Formula & Case & Functional & Remark & Result \\
\hline
HCOOH* dissociation into HCO* and OH* on Cl-precovered Mo(110) (5.3 Cl/nm²) & 1.12 nm² of surface per periodic cell & r²SCAN+rVV10//rev-vdW-DF2 & the same calculation in rev-vdW-DF2 missed its lab check on clean surfaces' barriers; the layer rearranges into a higher form than its reference, and a lower one may exist; any barrier to entering the layer is left out & transition-state level on the energy profile, with the gas-phase reactant as zero -0.92 eV \\
reaction Ru(C6H6)(chd)* → Ru(cyclo[CCHCHCHCHCH])(chd)* + H* on Ru(0001) precovered with 1.3 chd per nm² & 1.59 nm² cell, chd: 1,3-cyclohexadiene & RPBE//rev-vdW-DF2 & the search may have missed a lower arrangement of the layer; any barrier to entering the layer is left out & transition-state level on the energy profile, with the gas-phase reactant as zero 1.29 eV \\
the reaction RhCl(CO)2* → Rh(CO)2* + Cl* on Rh(111) precovered with 23.8 B per nm² & 1.01 nm² cell & rev-vdW-DF2 & this method missed its lab check on clean surfaces' barriers; the layer has a lower arrangement that the search missed; the barrier may be too high, as the path starts above the reactants' lowest state; the saddle has no imaginary mode on a rigid slab; the surface itself rearranges; the layer rearranges into a lower form than its reference & transition-state level on the energy profile, with the gas-phase reactant as zero -3.68 eV; transition-state energy relative to that on the clean surface, both referenced to the gas phase -0.34 eV \\